Simulation summary

monoclinic Cu$_{3}$Ti$_{2}$O$_{6}$ (C2/m, #12) / r2SCAN+U / theoretical density: 4.74 g cm⁻³
CuTaWSe4 (Pmn21), temperature: 600, bands: hse06, carriers: holes, doping: 19 / r2SCAN's bands fitted to HSE06's (with spin-orbit coupling) / input bandgap (HSE06+SOC): 0.84 eV
orthorhombic Ac$_{2}$InN$_{3}$ (Pnma, #62) / r2SCAN meta-GGA / average volume per atom: 18 Å^3/atom
(NO)(AsF6) (Pa-3), element: O / the Bethe-Salpeter equation for an X-ray absorption spectrum (on r2SCAN's bands) / Bethe–Salpeter O 1s photoabsorption cross section at the lowest-energy peak: 10.43 Mb